Calculated properties

r2SCAN gives BaRuO3 (P321, no. 150) a volumetric mass density of 6.50 g/cc, a formation energy with respect to competing phases of 18 meV atom⁻¹ and an energy of cohesion of 5.40 eV atom⁻¹.